{"formula": "PbBeSb₂", "sg": "I4̄2d, no. 122", "case": "-1% isotropic strain within the (100) plane", "xc": "PET-OMAD-S (machine-learned potential)", "lowest optical phonon at the zone centre (negative if imaginary) [cm⁻¹]": 44.86}